First-principles data

C-containing Σ7 (0001) CSL twist boundary in hcp Ru, interstitial site, solute coverage 2.26 atoms/nm² / DFT-r2SCAN (remark: the solute changed the boundary's structure) / shortest C-Ru distance: 2.05 Å / Bader charge of the C solute: -0.87 e / expansion normal to the boundary, relative to the clean one: 0.11 Å